Simulation summary

Compound & Symmetry & Case & Method & Remark & Result \\
\hline
SrNaAs & F$\bar{4}$3m, #216 & - & PBEsol+D3(BJ) & - & mean electronic relative permittivity 6.489; long-wavelength refractive index (mean over directions) 2.547; birefringence (extraordinary less ordinary index) 0.000 \\
ZnCdRb$_{2}$F$_{6}$ & Fm$\bar{3}$m, #225 & - & GAM & - & mean electronic relative permittivity 2.328; long-wavelength refractive index (mean over directions) 1.526; birefringence (extraordinary less ordinary index) 0.000 \\
CaZn7O8 & P3m1 & +0.75% biaxial strain in the (10-10) plane & DFT-PBEsol & doubtful & mean electronic relative permittivity 4.849; long-wavelength refractive index (mean over directions) 2.202 \\
Zn$_{2}$Cd$_{2}$CaTe$_{5}$ & Imm2, #44 & - & DFT-PBEsol & doubtful & mean electronic relative permittivity 7.858; long-wavelength refractive index (mean over directions) 2.803 \\
YLuH4S4Cl2 & Pm & - & DFT-PBEsol & - & mean electronic relative permittivity 4.569; long-wavelength refractive index (mean over directions) 2.138 \\
GaAlAg$_{2}$Se$_{2}$Te$_{2}$ & C2, #5 & - & DFT-PBEsol & doubtful & mean electronic relative permittivity 9.798; long-wavelength refractive index (mean over directions) 3.130 \\
SnCd$_{2}$SiP$_{4}$ & I$\bar{4}$, #82 & -2.4% biaxial strain in the (110) plane & DFT-PBEsol & doubtful & mean electronic relative permittivity 11.75; long-wavelength refractive index (mean over directions) 3.427 \\
GaAlAu$_{2}$S$_{4}$ & I$\bar{4}$, #82 & - & DFT-r2SCAN & doubtful & mean electronic relative permittivity 7.619; long-wavelength refractive index (mean over directions) 2.760 \\
brownmillerite In$_{2}$Sr$_{2}$O$_{5}$ & - & +1.2% biaxial strain in the (100) plane & DFT-PBEsol & doubtful & mean electronic relative permittivity 4.343; long-wavelength refractive index (mean over directions) 2.084 \\
Ba2Y2Ag2S4TeSe & Amm2 & - & DFT-PBEsol & doubtful & mean electronic relative permittivity 7.060; long-wavelength refractive index (mean over directions) 2.657 \\
Na2AcYS4 & P2/m & - & DFT-r2SCAN & - & mean electronic relative permittivity 4.610; long-wavelength refractive index (mean over directions) 2.147 \\
AlCsTe$_{2}$ & C2/c, #15 & - & DFT-r2SCAN & - & mean electronic relative permittivity 4.311; long-wavelength refractive index (mean over directions) 2.076 \\